Calculated properties

| compound | case | functional | C<sub>Q</sub>(⁴³Ca) [MHz] | ∫(ρ↑ − ρ↓) dV over the atom's Voronoi cell [electrons] |
|---|---|---|---|---|
| GaN | Ca–Mn complex (Ca<sub>Ga</sub>–Mn<sub>Ga</sub>), charge +1, spin 1, about Cs symmetry, nucleus: Ca with 4 N at 2.21 to 2.29 Å, part of the defect, 3.18 Å from the atom with the most spin | r²SCAN on HSE06 geometries | -2.04 | 0.005 |